Computed values

* orthorhombic potassium oxide K2O in Pnma: MACE-MPA-0 (machine-learned potential) (remark: without LO-TO splitting) highest Γ-point phonon frequency 274 1/cm
* monoclinic Ti2Co2SiGe in P2_1/m, at 8 gigapascals: PET-OMat-S (machine-learned potential) cell volume per atom 12.9 Å³/atom
* tetragonal uranium antimonide USb2 in P4/nmm, +1.5% uniaxial deformation along [100]: DFT (LDA) reflectance (589 nm) 54.45 %, refractive index at a wavelength of 589 nm 3.681, k at 589 nm 3.226, refractive index at a wavelength of 193 nm 1.322, k at 193 nm 2.769
* orthorhombic lead titanium selenide PbTiSe3 in Amm2, constrained to the PbHfSe3 lattice: DFT (r2SCAN) mean NN distance 2.514 Å, mean distance d_avg of the 6 nearest atoms from the Ti site 2.659 Å
* trigonal Pb5MgSe3Te3 in P3m1, under biaxial strain of -4.5% in the (11-20) plane: r2SCAN0 calculated bandgap 1.18 eV
* HfTi3Al8 in Cm: DFT (PBEsol) cell volume per atom 16.1 Å³/atom
* monoclinic SrTiN2O8 in C2/c: DFT (r2SCAN) cell volume per atom 11.5 Å³/atom
* tetragonal cesium manganese fluoride Cs2MnF5 in P4/mmm: DFT (PBEsol) (remark: not the ground state) net spin moment 0.50 μB per atom
* cubic CoIn4 intermetallic in Im-3m: DFT (PBEsol) cell volume per atom 21.9 Å³/atom
* tetragonal FeCoPd6 intermetallic in P4/mmm, -2.25% equibiaxial strain in (001), other strain components zero: EAM (force field) E_strained − E_unstrained 19.83 meV/atom, avg. in-plane stress (+ = tension) -10.54 GPa
* Rb2Sb2TeSe3 in P1: MACE-MPA-0 (machine-learned potential) heat of formation -0.67 eV per atom
* hexagonal yttrium ruthenium tin germanide Y3RuSn3Ge2 in P-62m, -0.75% uniaxial deformation along [1-100]: SG4 DOS within ~0.2 eV of EF 0.550 states/eV per atom
* trigonal magnesium cadmium mercury selenide Mg3Cd2HgSe6 in P3m1: hybrid DFT (HSE06) conduction-band effective mass 0.14 m0
* DyZnSi in P-6m2: hybrid DFT (HSE06) cell volume per atom 19.8 Å³/atom
* Ba2ZrSnO6 in P4/mmm: SevenNet-l3i5 (machine-learned potential) isotropic shear modulus μ (Hill approximation) 89.27 GPa, Young's modulus E in the Hill approximation 222.3 GPa, Poisson's ratio (Hill) 0.245, isotropic aggregate VP 6.425 km s⁻¹, vt (polycrystal) 3.732 km s⁻¹, Debye characteristic temperature from elastic data 499.5 K
* Ca2Nb2O7 in C2/m, +2% biaxial strain in the (001) plane, other dimensions held: DFT (r2SCAN) (remark: doubtful) conduction-band effective mass 2.24 m0
* Hf3NbN4 in Fmmm: PET-OMat-S (machine-learned potential) heat of formation -1.62 eV per atom
* rhombohedral RuPt2AgRh4 intermetallic in R-3m: DFT (PBEsol) cell volume per atom 14.5 Å³/atom
* monoclinic La2CoSiGe in Cm, -0.8% uniaxial deformation along [100]: DFT (r2SCAN) cell volume per atom 22.7 Å³/atom
* monoclinic copper aluminum gallium selenide Cu3Al2GaSe6 in C2: PET-OMat-S+D3(BJ) (machine-learned potential) (remark: without LO-TO splitting) highest Γ-point phonon frequency 359 1/cm
* hexagonal Ni2Al3 intermetallic in P6_3/mmc, at 6 gigapascals: DFT (r2SCAN) cell volume per atom 13.9 Å³/atom
* orthorhombic SbAl7As8 in Pmm2: hybrid DFT (HSE06) calculated bandgap 0.00 eV
* rhombohedral HgZnSSe in R3m, under biaxial strain of +1.5% in the (0001) plane: DFT (PBEsol) wavenumber of the lowest-lying optical phonon at the Brillouin zone centre (negative if imaginary) 32.98 1/cm
* hexagonal Ba5Ga5Cd intermetallic in P-6m2: N12 DOS within ~0.4 eV of EF 0.636 states/eV per atom